DFT results

RPBE at r2SCAN's lattice run on α-quartz SiO2 [P3221], P on Si's site next to a vacancy of Si, charge -3, C1 symmetry, local vibrational mode: the 2nd highest of 2 found about its light atoms, mainly a stretch of O-P, in a phonon gap (remark: its lab check passed, but had no case like this; further local modes may be missing) finished: harmonic wavenumber ν̃ = 916 cm-1
LAK on r2SCAN geometries run on amorphous In-Ga-Zn oxide (In:Ga:Zn = 1:2:1), Ga atom (bonded to 5 O; 2.33 Å from the defect) at an O vacancy holding one H (charge +1; as H on metal; the missing O was bonded to 3 Ga; nearest metals Ga at 1.9 Å, Ga at 2.3 Å, Ga at 2.3 Å, Zn at 2.5 Å and Ga at 3.4 Å) (remark: such values missed their lab check; a learned potential made the glass) finished: ⁷¹Ga QCC (C_Q) = -16.3 MHz
r2SCAN + Boltzmann transport with a constant mean free path run on Hf6PtAl2 [P-62m], r2SCAN structure (remark: not checked against measurements) finished: [ρ(B) − ρ(0)]/ρ(0) (orbital, B ⊥ J, mean of three axes, Bλ = 100 T nm) = 1.1 %, [ρ(B) − ρ(0)]/ρ(0) (orbital, B ⊥ J, mean of three axes, Bλ = 1000 T nm) = 34 %, orbital magnetoresistance with field parallel to current (average of three axes, B times mean free path = 100 T nm) = 0.70 %, orbital magnetoresistance with field parallel to current (average of three axes, B times mean free path = 1000 T nm) = 18 %
r2SCAN+rVV10 run on hydrogenated amorphous silicon carbonitride (SiCN:H) with 39% H (modelled as Si36N22C28H54), reaction Si-C + H2 → Si-H + H-C of one molecule with one Si-C bond, at one 1.85 Å bond picked as typical, with the attacked Si bonded to 1 H, 1 N and 2 C, and the leaving C to 1 H and 3 Si at angles of 106°, 110° and 116° to the bond (remark: not checked against measurements; the glass is a bond-switching model) finished: energy of the pre-reaction complex relative to the gas-phase molecule and the bare glass = -0.10 eV
ωB97M-V/SMD//B3LYP-D4 with no outer waters run on [FeCl₂(OH)(H₂O)₂] species in an aqueous medium, distorted trigonal bipyramidal, sextet finished: lowest Fe–Cl WBI = 0.50, max Wiberg BO for Fe–Cl bonds = 0.51, WBI of the Fe–O(hydroxide) bond = 0.63, lowest Fe–OH2 Wiberg bond index = 0.14, max Wiberg BO for Fe–aqua bonds = 0.21
PBEsol run on lone iridium atom adsorbed on the (311) plane of its own fcc crystal (Ir), bigger slab supercell, 165 atomic sites, without reconstruction (remark: not checked against measurements) finished: formation energy relative to the bulk = 0.48 eV
r²SCAN run on rutile tin dioxide [P4₂/mnm, No. 136], N(O)–V(O) pair, charge +1, atom: N with 3 Sn at 1.99 to 2.10 Å, part of the defect finished: ground-state Bader charge of N = -1.50 e
RPA@PBEsol//r2SCAN+rVV10 run on MoF₆ on amorphous HfO₂ with 6.7 OH/nm², not dissociated, surface concentration 0.84E14 cm-2 (remark: not checked against measurements; partly dissociated, with a bond stretched by over 18%; one small patch, and a learned potential made the glass; a bond of the surface opens) finished: energy of adsorption, negative when adsorption is favorable = -2.14 eV
HSE06 run on CuAu-ordered Ga₀.₅Al₀.₅As, Sn(As), atomically ordered alloy (remark: this charge state isn't settled) finished: d_min(Sn–Al), q = +1 = 2.58 angstrom, distance of the Sn atom from the lattice site, charge +1 = 0.14 angstrom
HSE06 run on diamond cubic silicon, Coᵢ, charge +1, spin 1, about Td symmetry, nucleus: Si with 4 Si at 2.36 to 2.39 Å and 1 Co at 2.74 Å, 2.74 Å from the atom with the most spin, mean of 6 alike finished: Voronoi spin population of the atom = -0.008 electrons, PAW-sphere s spin population of the atom = 0.001 electrons, p-orbital spin population in the atom's PAW sphere = -0.005 electrons, d contribution to the site's PAW-sphere spin magnetisation = 0.002 electrons
HSE06 ΔSCF on r2SCAN geometries run on amorphous phase of In-Ga-Zn-O with 2:1:1 cation stoichiometry, O atom (neighbours Ga at 1.88 Å (which has 4 O), Ga at 2.02 Å (5 O), In at 2.15 Å (6 O), In at 2.40 Å (6 O); 2.6 Å from the defect) at an O vacancy (charge +2; the missing O was bonded to 2 Ga and 1 Zn; nearest metals Zn at 2.0 Å, Ga at 2.2 Å, Ga at 2.3 Å, Ga at 2.5 Å and Ga at 3.3 Å) (remark: not checked against measurements; a learned potential made the glass; without the cell's charged background, about 0.2 eV higher per unit of positive charge) finished: O 1s core-level shift (CLS) from the mean O binding energy in the pristine film = 0.68 eV
ωB97M-V//ωB97X-D3(BJ) run on the reactant complex of the gas-phase protolysis Cu(acac)2 + HCOOH → Cu(HCOO)(acac) + Hacac, doublet; Hacac: acetylacetone (enol), acac: acetylacetonate (remark: not checked against measurements) finished: enthalpy relative to the separated reactants at 298 K = -53.7 kJ/mol
HSE06 run on beta-gallium oxide [C2/m, No. 12], Zn(Ga), charge 0, spin 1/2, on the Ga site with 4 O at a mean 1.84 Å, about Cs symmetry, nucleus: Ga with 6 O at 1.88 to 2.10 Å, 4.35 Å from the atom with the most spin, mean of 2 alike finished: Voronoi spin population of the atom = 0.000 electrons
RPBE//rev-vdW-DF2 run on SiH₂N(C(CH₃)(NCH₃))(CH₃) at the Si-terminated NiSi₂ (111) surface (remark: the same calculation in rev-vdW-DF2 missed its lab check) finished: energy of formation from CH₄(g), NH₃(g), SiH₄(g) and H₂(g) = 4.99 eV
HSE06 run on oxygen interstitial (O_i) in amorphous Ga-Zn oxide with Ga:Zn = 2:1, peroxide when q = 0, with d(O–Ga) = 1.85, 1.97 Å for one O, d(O–Zn) = 2.03 Å and d(O–Ga) = 2.13 Å for the other (remark: a learned potential made the glass; not checked against measurements, and a related check on crystals missed; the RPA puts such levels lower in energy; one site in one model) finished: E_CBM - E(0/2−) = 1.47 eV
PBEsol+SOC + Landauer transport run on the Σ3 (77-5)/(-1 -1 11)[1-10] asymmetric tilt grain boundary in fcc Au (remark: the same calculation in r2SCAN missed its lab check) finished: area-normalized resistance = 0.243 fΩ m², mean electron reflection probability for incidence from the (77-5) grain = 16.2 %, mean electron reflection probability for incidence from the (-1 -1 11) grain = 18.4 %, area-normalized Landauer conductance = 0.7110 ×10¹⁵ S/m²
r²SCAN run on monoclinic zirconia, S(O), O site in a shell of 3 Zr, mean radius 2.09 Å, charge states +2 and +1 with net moments of 0 μB and 1 μB respectively (remark: it has rearranged away from the named sites; one charge is never the lowest (negative U); the carrier changes its orbital on the way; from an extrapolated curve; such barriers missed their lab check, and real ones can be far lower) finished: electron capture barrier E_b (classical, CCD, initial charge state q = +2) = 0.01 eV
LAK on r2SCAN geometries run on InGaZnO₄ in a low-density amorphous state at 5.24 g/cm³, In atom (neighbours O at 2.01, 2.08, 2.09 and 2.11 Å; nearest metal Zn at 3.02 Å; 3.68 Å from the defect) at interstitial H (charge 0; as H on metal; nearest metals Zn at 1.8 Å, Ga at 3.1 Å, Zn at 3.2 Å, In at 3.2 Å and In at 3.3 Å) (remark: a learned potential made the glass; this form is never the stable one in HSE06) finished: integrated s spin density within the atom's PAW sphere = 0.000 electrons, p-orbital spin population in the atom's PAW sphere = 0.000 electrons, l = 2 spin population in the atom's PAW augmentation sphere = 0.000 electrons
TASK run on D022-TiGa3 [I4/mmm] (remark: not checked against measurements) finished: product of bulk resistivity and electron mean free path for current along a, with constant mean free path = 14.0 ×10⁻¹⁶ Ω m², (ρ₀λ)_c, constant mean free path = 14.9 ×10⁻¹⁶ Ω m², direction-averaged ρ₀λ product (constant mean free path approximation) = 14.3 ×10⁻¹⁶ Ω m²
r2SCAN+rVV10 run on uncovered (0001) face of ruthenium, O atom (bonded to C and Hf, and to Ru of the surface; one of 3 alike) of intact adsorbed Hf(OMe)4, areal coverage of 0.99 per square nanometer finished: length of the O–C bond = 1.41 angstrom, length of the O–Hf bond = 2.10 angstrom, O(adsorbate)-Ru(surface) bond distance = 2.15 angstrom, Δz above the uppermost heavy atom of the adsorbate-free surface = 2.2 angstrom
HSE06 run on C vacancy with N in place of Si beside it near the interface of SiO2 on the polar faces of 4H-SiC, 3.8 Å inside 4H-SiC from interface 1, SiO₂/4H-SiC on the (0001) Si face (remark: one site in one model; the defect moves or rebonds away from this site; a broken-symmetry spin state; this method missed its lab check) finished: isotropic C-13 hyperfine coupling of the atom with the largest spin density, charge state 0 = 70.8 MHz
r²SCAN run on a-In-Zn-O (cation ratio In:Zn = 1:3), O atom (bonded to 3 Zn; 2.72 Å from the defect) at interstitial H (charge +1; as a hydroxyl; nearest metals Zn at 2.3 Å, In at 2.7 Å, Zn at 2.7 Å, Zn at 2.8 Å and In at 2.8 Å) (remark: not checked against measurements; a learned potential made the glass; without the cell's charged background, about 0.2 eV higher per unit of positive charge; with the core hole its sign may differ) finished: initial-state chemical shift of the O 1s binding energy from its mean in the defect-free film = -0.58 eV, initial-state O 1s core-level shift (CLS) from the same atom's binding energy in the pristine structure = 0.18 eV
B3LYP-D4/C-PCM run on second transition state in the aqueous cleavage of the Si-N bond of SiF3-N(SiH3)2 (a cluster model of silicon nitride) by water (helped by H2PO4⁻), 3 further explicit waters, etchant at 1 mol/L, associative path; at this point: Si-O forms finished: distance between the central Si and the leaving N = 1.747 angstrom, imag. freq. (abs. value) = 55 cm-1, Si-O distance (forming bond) = 2.706 angstrom, bond angle between the attacking and departing groups = 177 degrees
scalar-relativistic Hartree-Fock run on single gas-phase pair of neutral F and Lu atoms, lowest state found, E(AB) − E(A) − E(B) (remark: not checked against measurements) finished: interatomic potential at 0.2 Å = 10037.8 eV, interatomic potential at 0.25 Å = 6129.6 eV, interatomic potential at 0.3 Å = 3971.3 eV, interatomic potential at 0.35 Å = 2642.9 eV, interatomic potential at 0.4 Å = 1810.1 eV, interatomic potential at 0.45 Å = 1279.4 eV